DFT results

crystal, symmetry, functional, result
K2PtSe2 (potassium platinum selenide), "Immm, orthorhombic", r2SCAN+rVV10, shear modulus 19.2 GPa; Young's modulus 48.9 GPa; Poisson ratio 0.28; density 5.43 g/cm³; hydrostatic bulk modulus 34.1 GPa; universal anisotropy index 1.3
Mg(BF4)2, "C2/m, monoclinic", r2SCAN+rVV10, electron effective mass 0.63 electron masses
Er2Os3Ga10 intermetallic, "P4/mbm, tetragonal", r2SCAN, mean Bader charge (Er) 1.56 e; mean Bader charge (Os) -1.25 e; mean Bader charge (Ga) 0.06 e
Ba3MgU2O9 (barium magnesium uranium oxide), "P-3m1, trigonal", r2SCAN+U, electron mass (in the ab plane) 3.4 m_e; electron mass (along c) 27 m_e
C16H16N6O8, "C2, monoclinic", r2SCAN+SOC, valence spin splitting 0.00 meV; conduction spin splitting 0.00 meV
Sb3O2S2, C2/m, r2SCAN+rVV10, quadrupole coupling size (S) 10.2 MHz; highest NQR line (S) 5.74 MHz
CaSc3Pd8 intermetallic, "R3m, rhombohedral", r2SCAN, permittivity at 633 nm (ε1) -3.9; permittivity at 633 nm (ε2) 23
Hf4ZnAlC2 (hafnium zinc aluminum carbide), "P-6m2, hexagonal", r2SCAN, nearest neighbours (Hf–C) 2.26 Å; nearest neighbours (Hf–Zn) 2.96 Å; nearest neighbours (Hf–Al) 3.00 Å
SrCPH6I3, "Pm, monoclinic", r2SCAN+SOC, valence spin splitting 9 meV; valence spin splitting coefficient α 0.11 eV Å; conduction spin splitting 0.00 meV; conduction spin splitting coefficient α 0.07 eV Å
Y3Ag3TeS8, "R-3m, rhombohedral", r2SCAN, bulk over shear modulus 3.48; longitudinal sound speed 4.18 km/s; transverse sound speed 1.91 km/s; mean sound speed 2.15 km/s; Debye temperature 226 K; minimum lattice thermal conductivity 0.55 W/(m K)
Pd5In2Bi intermetallic, "I4/mmm, tetragonal", r2SCAN, nearest neighbours (Pd–In) 2.72 Å; nearest neighbours (Pd–Bi) 2.87 Å; nearest neighbours (Pd–Pd) 2.87 Å
Sc2Pd3Sn intermetallic, "P-3m1, trigonal", r2SCAN, permittivity at 633 nm (ε1) -1.3; permittivity at 633 nm (ε2) 10
Zr4Ni2In5 intermetallic, "P2/m, monoclinic", r2SCAN, interband ε2 (3 eV) 17; interband ε2 (5 eV) 11
Ta4SiB, "P4/mcc, tetragonal", r2SCAN, formation energy -0.64 eV per atom
TlCuThTe3 (thallium copper thorium telluride), "Cmcm, orthorhombic", r2SCAN+rVV10, hole mass (along a) 0.66 m_e; hole mass (along b) 0.70 m_e; hole mass (along c) 2.6 m_e
SrFe2O4 (strontium iron oxide), "P2_1/m, monoclinic", r2SCAN+U, electron density of states mass 7.6 m_e; effective density of conduction states at 300 K 5.3e+20 per cm³; distance to the next conduction band of its spin 0.06 eV; hole mass 2.0 m_e; hole density of states mass 4.2 m_e; effective density of valence states at 300 K 2.2e+20 per cm³
C13H17BrN2O, "P2_1, monoclinic", r2SCAN+rVV10, mean Bader charge (C) 0.21 e; mean Bader charge (H) 0.10 e; mean Bader charge (O) -1.12 e; mean Bader charge (N) -1.31 e; mean Bader charge (Br) -0.74 e
NaLiNbCl6 (sodium lithium niobium chloride), "P-31c, trigonal", r2SCAN+rVV10, hole mass (in the ab plane) 4.2 m_e; hole mass (along c) 5.5 m_e
K8ThMo6O24 (potassium thorium molybdenum oxide), "P-1, triclinic", r2SCAN shifted to the HSE06 gap, onset of direct absorption at 1 per μm 5.57 eV; calculated onset above band gap 0.02 eV; onset of direct absorption at 10 per μm 5.84 eV; direct absorption at 589 nm 0.00 per μm; efficiency of an ideal solar cell 0.5 μm thick by direct absorption 0.0 %
LiFe2Cl6 (lithium iron chloride), "C2, monoclinic", HSE06, calculated least direct gap 1.95 eV
TlAg2SrCl8, P2/m, r2SCAN+rVV10 shifted to the HSE06 gap, calculated onset above band gap 0.03 eV; onset of direct absorption at 10 per μm 0.70 eV; efficiency of an ideal solar cell 0.5 μm thick by direct absorption 19.1 %
Mn2V3Te8, C2/m, r2SCAN+rVV10, field gradient Vzz (Mn) -0.54 ×10²¹ V/m²; field gradient's asymmetry (Mn) 0.02; quadrupole coupling size (Mn) 4.33 MHz; highest NQR line (Mn) 1.30 MHz
YbRhO3 (ytterbium rhodium oxide), "Cmcm, orthorhombic", r2SCAN, "electrons per atom (filled shells, Yb 5d) 1.1; band centre from the Fermi level (filled shells, Yb 5d) -4.65 eV; electrons per atom (filled shells, Yb 4f) 13.1; band centre from the Fermi level (filled shells, Yb 4f) -1.83 eV; electrons per atom (filled shells, Rh 4d) 7.3; band centre from the Fermi level (filled shells, Rh 4d) -2.76 eV"
TlGaCl4 (thallium gallium chloride), "P2_1/m, monoclinic", r2SCAN+rVV10, "electrons per atom (filled shells, Cl 3p) 5.4; band centre from the valence band top (filled shells, Cl 3p) -1.73 eV"